{"compound": "a-GeO2", "system": "one N2 molecule, most stable location in one simulation box, center-to-nearest-atom distance in undisturbed glass: 2.89 Å, shortest contact: N···O 2.94 Å", "method": "r²SCAN+rVV10", "remark": "not checked against measurements; a learned potential made the glass", "solution energy E_sol (gas-phase reference, negative = bound) [eV]": -0.26, "E_sol(with ZPE) − E_sol(without ZPE) [eV]": 0.03}
{"compound": "TaC", "space_group": "Fm-3m", "system": "isolated 2.97 nm thick (111) slab, 23 atomic layers thick, Ta-terminated top and bottom, current in the [10-1] direction at 300 K", "method": "PBEsol + non-self-consistent spin-orbit coupling on rescaled r²SCAN geometries", "remark": "not checked against measurements", "ballistic conductance divided by width (Gb/W) [G₀/nm]": 22.3, "area-normalized ballistic conductance [×10¹⁵ S/m²]": 0.585, "Sharvin conductance per unit area relative to the bulk value": 0.541, "fraction of bulk conductivity at the same constant scattering time": 0.321}
{"compound": "low-cristobalite SiO2(101) (single-silanol coverage: 4.9 nm⁻²)", "system": "band of the Ru-O stretch of OH bonded to Ru (mixed with the Ru-O stretch of O bonded to Ru and Si; one mode per cell) at the reacting site after the step O-Ru(C5H5)* + H2O + H2O → O-Ru(OH)* + CpH + H2O (earlier: RuCp2 binds at O-H and loses Cp as CpH), simulation cell of 1.6 nm²", "method": "rev-vdW-DF2", "remark": "the product may have lower forms", "average bond length for the stretching mode [Å]": 1.947}
{"compound": "amorphous indium zinc oxide with an atomic In:Zn ratio of 1:3", "system": "O atom (bonded to 1 In and 3 Zn; 2.90 Å from the defect) at an O vacancy holding one H (charge -1; as H on metal; the missing O was bonded to 1 In and 3 Zn; nearest metals In at 1.7 Å, Zn at 1.9 Å, Zn at 2.0 Å, Zn at 2.2 Å and Zn at 3.1 Å)", "method": "LAK on r²SCAN geometries", "remark": "such values missed their lab check; a learned potential made the glass; it may ionize in a larger cell; metals trap two of the electrons, and in HSE06 such forms are almost never as stable as charge +1; the sign means little, as η is near 1", "¹⁷O quadrupole coupling constant (C_Q) [MHz]": -1.16}
{"compound": "HF/HCl-induced Si–N scission in Si(CH3)2(NH2)-NHSiH3 (a cluster mimicking SiCN) in aqueous medium", "system": "reactants plus 3 explicit H2O, preformed etchant complex conc. 1 M, associative mechanism", "method": "ωB97M-V/SMD//B3LYP-D4", "remark": "this method missed its lab check", "ΔE_elec of the reactant complex vs. separated reactants [kJ mol⁻¹]": -118.2, "electronic energy of the first transition state (Si–F bond formation with 3 hydrogen transfers) with respect to the isolated reactants [kJ mol⁻¹]": -91.8, "ΔEel (separated reactants → INT1 adduct) [kJ mol⁻¹]": -123.6, "electronic energy of the second saddle point (H transfer) relative to the separated-reactant asymptote [kJ mol⁻¹]": -119.4, "INT2 (adduct) electronic energy relative to infinitely separated reactants [kJ mol⁻¹]": -157.8, "electronic energy of the post-reactive complex measured from the reactants at infinite separation [kJ mol⁻¹]": -184.9}
{"compound": "monoclinic HfO2", "space_group": "P21/c", "system": "Nb-F pair (NbHf–FO), ground-state structure at each charge state q", "method": "r2SCAN", "remark": "the supercell may bias an open shell's anisotropy; not checked against measurements", "strain derivative of the defect formation energy, dE_f/dε, for biaxial tension in the (001) plane, q = +1, EF at the VBM [meV/%]": 27, "strain derivative of the defect formation energy under uniaxial tension along [100], charge state +1, Fermi level at the VBM [meV/%]": 29}
{"compound": "the reaction N2H4* + F* → NH2NH* + HF* on Pt(111)", "method": "r²SCAN+rVV10//rev-vdW-DF2", "remark": "not checked against measurements", "ΔrE for separately adsorbed species [eV]": -0.56}
{"compound": "sphalerite-type CdTe", "system": "In-for-Cd substitution (InCd), ground-state structure at each charge state q", "method": "HSE06", "remark": "not checked against measurements", "elastic dipole P at charge +1, Fermi level at the valence band maximum, with Pij = P δij (positive for expansion of the host) [eV]": 1.6}